Computed values

Si2Ti (Cmcm), S bound to the Ti vacancy by r2SCAN+rVV10 on rescaled r2SCAN geometries (remark: not checked against measurements) => log₁₀ c_v for 50% S trapping at 100 °C (c_v in vacancies per host atom) -42.8, log₁₀ c_v for 50% S trapping at 400 °C (c_v in vacancies per host atom) -23.9, log₁₀ c_v for 50% S trapping at 800 °C (c_v in vacancies per host atom) -15.1
Ti5Si3 (P63/mcm), S trapped at a vacancy of Si by r2SCAN+rVV10 on rescaled r2SCAN geometries (remark: not checked against measurements) => log₁₀ c_v for 50% S trapping at 100 °C (c_v in vacancies per host atom) -26.4, log₁₀ c_v for 50% S trapping at 400 °C (c_v in vacancies per host atom) -15.2, log₁₀ c_v for 50% S trapping at 800 °C (c_v in vacancies per host atom) -10.0